Simulation summary

Formula & System & Method & Remark & Result \\
\hline
the reaction Cu(acac)2* + H* → Cu(acac)* + Hacac* on Cu(111) & Hacac: acetylacetone (enol), acac: acetylacetonate & r2SCAN+rVV10//rev-vdW-DF2 & this method puts whole depositions too far uphill & energy of reaction with all species adsorbed separately 0.23 eV \\
clean Pt(111) surface & reaction Hf(NMe2)4 → C8H23HfN4* + H* (by C-H scission; Hf(NMe2)4 = tetrakis(dimethylamido)hafnium), slab cell with a surface area of 1.07 nm² & RPBE//r2SCAN+rVV10 & not checked against measurements; its electronic state is in doubt & reaction energy before product desorption, relative to the separated reactants 0.07 eV \\
surface reaction Al(CH$_{3}$)$_{3}$(ads) + WOCl$_{4}$(ads) → Al(CH$_{3}$)$_{3}$Cl(ads) + WOCl$_{3}$(ads) on W(110) & - & optB88-vdW//rev-vdW-DF2 & this method puts whole depositions too far uphill; a bond is so stretched that an adsorbate may be little more than its pieces & energy of reaction with all species adsorbed separately -1.29 eV \\
dissociation step *CH$_{2}$C(O)CHCHCHCHCH → *CH$_{2}$C(O)CHCHCH + *C$_{2}$H$_{2}$ on the (110) facet of Mo & - & rev-vdW-DF2 & not checked against measurements & energy of reaction with all species adsorbed separately -0.92 eV \\
amorphous HfO$_{2}$ with 6.7 OH per 100 Å² of surface & reaction O-H* + HfI4 → O-HfI3* + HI at a full inhibitor layer of butanethiol (bound by BuSH + OH* → C4H9S* + H2O; 3.3 per nm²), less one molecule per cell,, slab cell with a surface area of 1.19 nm² & optB88-vdW//r2SCAN+rVV10 & not checked against measurements; one patch of a glass that a learned potential made & reaction energy before product desorption, relative to the separated reactants -1.10 eV \\
SiH$_{3}$F(ads) → SiH$_{2}$F(ads) + H(ads) on Si-terminated CoSi$_{2}$(111) & - & optB88-vdW//rev-vdW-DF2 & not checked against measurements & energy of reaction with all species adsorbed separately -0.84 eV \\
SiH$_{3}$F(ads) → SiH$_{2}$F(ads) + H(ads) on Si-terminated Mo$_{5}$Si$_{3}$(110) & - & RPBE//rev-vdW-DF2 & not checked against measurements & energy of reaction with all species adsorbed separately -0.69 eV \\
decomposition of surface-bound AlH(CH$_{3}$) to surface-bound AlH and CH$_{3}$ on aluminum-terminated RuAl(100) & - & optB88-vdW//rev-vdW-DF2 & this method puts whole depositions too far uphill & energy of reaction with all species adsorbed separately 0.10 eV \\
the reaction CpH* → (Cp)* + H* on Ir(111) & - & optB88-vdW//rev-vdW-DF2 & not checked against measurements & energy of reaction with all species adsorbed separately -0.29 eV \\
clean Ru(0001) surface & reaction Ru(tmm)(CO)3 → C7H5O3Ru* + H* (by C-H scission; Ru(tmm)(CO)3 = tricarbonyl(trimethylenemethane)ruthenium) at a full inhibitor layer of butylphosphonic acid (bound by BuPO3H2 → PC4H10O3* + ½ H2; 5.7 per nm²), less one molecule per cell,, slab cell with a surface area of 1.57 nm² & rev-vdW-DF2//r2SCAN+rVV10 & not checked against measurements; the reference layer relaxed to a lower form & reaction energy before product desorption, relative to the separated reactants 1.23 eV \\
SiBCN (amorphous, 8 at% H, model formula Si$_{28}$B$_{24}$N$_{54}$C$_{8}$H$_{10}$) & reaction Si-C + NH3 → Si-NH2 + H-C of one molecule with one Si-C bond, at a typical Si–C linkage of 1.82 Å, target Si bonded to 3 N and 1 C, leaving C to 2 B and 2 Si, with Si–C–X angles of 104°, 111° and 119° & rev-vdW-DF2 on r2SCAN+rVV10 geometries & the same calculation in r2SCAN+rVV10 missed its lab check on reaction energies; the glass is a bond-switching model; other bonds change too; this glass's gap and easiest reactions may be those of defects & ΔE$_{r}$ with respect to the isolated gas molecule and the empty glass host (exothermic if < 0) 6.45 eV \\
CH$_{3}$NCH* dissociation to CH$_{2}$NCH* + H* on Si-terminated IrSi(011) (cell axes ordered b < a < c) & - & RPBE//rev-vdW-DF2 & not checked against measurements & energy of reaction with all species adsorbed separately 0.81 eV \\
otherwise clean Ge(001)-2×1, strained by −3.0% in its plane & reaction H* + H* → H2(g) (recombinative desorption) at the two atoms of one dimer (Ge-H and Ge-H), 2.41 nm² cell & r2SCAN+rVV10 & not checked against measurements; other bonds change too; the surface rearranged as it relaxed & reaction energy ΔE$_{r}$ to the isolated products 1.20 eV; energy change of reaction up to the adsorbed products 1.13 eV; E$_{des}$ (product) 0.07 eV \\
amorphous WO3 with 4.1 OH per nm² (a model of tungsten's native oxide) & reaction aniline → C6H7N(H)* (in which the surface's O-H bond parts, with what it took from the surface in brackets), 1.46 nm² cell & r2SCAN+rVV10 & not checked against measurements; one patch of a glass that a learned potential made & reaction energy before product desorption, relative to the separated reactants -1.31 eV \\
SiCl$_{2}$N(CH$_{3}$)$_{2}$* → SiClN(CH$_{3}$)$_{2}$* + Cl* step on ruthenium/silicon-terminated CsCl-type RuSi(110) & - & rev-vdW-DF2 & not checked against measurements & energy of reaction with all species adsorbed separately 0.21 eV \\
surface reaction Ti(CH$_{3}$)Cl$_{3}$* + AlI$_{2}$* → Ti(CH$_{3}$)Cl$_{2}$* + AlClI$_{2}$* on the Al-terminated γ-TiAl(110) surface & - & optB88-vdW//rev-vdW-DF2 & this method puts whole depositions too far uphill & energy of reaction with all species adsorbed separately 0.39 eV \\
clean Co(0001) surface & reaction MoO2Br2 → MoO2Br* + Br*, slab cell with a surface area of 0.84 nm² & optB88-vdW//r2SCAN+rVV10 & not checked against measurements & adsorbed-product state energy with respect to the isolated reactants (with annealing of the surface) -2.88 eV \\
reaction TaCp2* → Ta(Cp)* + (Cp)* on Si-terminated TaSi2(10-12) & - & r2SCAN+rVV10//rev-vdW-DF2 & this method puts whole depositions too far uphill & energy of reaction with all species adsorbed separately -1.27 eV \\
otherwise clean Si$_{0.25}$Ge$_{0.75}$(001) in its 2×1 reconstruction & reaction H* + H* → H2(g) (recombinative desorption) at the two atoms of one dimer (Si-H and Si-H), lateral cell area of 2.51 nm² & r2SCAN+rVV10 & not checked against measurements; one random arrangement of the alloy & reaction energy ΔE$_{r}$ to the isolated products 2.03 eV; energy change of reaction up to the adsorbed products 1.99 eV; E$_{des}$ (product) 0.05 eV \\
Al(CH$_{3}$)$_{3}$_ad → Al(CH$_{3}$)$_{2}$_ad + CH$_{3}$_ad on CuAl$_{2}$(001) (θ phase, Al-terminated, 2.2 preadsorbed acac/nm²) & 1.83 nm² cell, acac: acetylacetonate & r2SCAN+rVV10//rev-vdW-DF2 & this method puts whole depositions too far uphill; the surface itself rearranges; the layer rearranges into a higher form than its reference, and a lower one may exist; the layer has a lower arrangement that the search missed & energy of reaction with all species adsorbed separately -0.74 eV \\
surface reaction SiIN(C(CH$_{3}$)(NCH$_{3}$))(CH$_{3}$)(ads) → Me-amd(ads) + SiI(ads) on NiSi$_{2}$(111) (Si termination) & Me-amd: N,N'-dimethylacetamidinate & optB88-vdW//rev-vdW-DF2 & not checked against measurements & energy of reaction with all species adsorbed separately 0.00 eV \\
Si0.5Ge0.5(100), with OH on each dimer's Si and H on its Ge, on alternate sides of the row & reaction Ge-H* + SiMe3(NMe2) → Ge-SiMe3* + HNMe2 (SiMe3(NMe2) = (dimethylamino)trimethylsilane), 1.22 nm² cell & rev-vdW-DF2//r2SCAN+rVV10 & not checked against measurements; one random arrangement of the alloy & reaction energy before product desorption, relative to the separated reactants -0.80 eV; reaction energy from the separated reactants to the separated products -0.04 eV; byproduct desorption energy, E$_{des}$ 0.76 eV \\
formation of adsorbed CH$_{3}$CHCH$_{2}$ from Rh(CH$_{2}$CHCH$_{2}$)* and H*, leaving Rh*, on Al/Rh-terminated RhAl(110) & - & rev-vdW-DF2 & this method puts whole depositions too far uphill & energy of reaction with all species adsorbed separately 0.40 eV \\
hydroxylated monoclinic ZrO2(-111), with 4.5 bridging OH per nm² & reaction O-H* + MoCl5 → O-MoCl4* + HCl at a full inhibitor layer of aniline (bound by aniline + OH* → C6H6N* + H2O; 2.3 per nm²), 1.33 nm² cell & HSE06-D3(BJ)//r2SCAN+rVV10 & not checked against measurements; the separated products may be too high & reaction energy from the separated reactants to the separated products -1.58 eV \\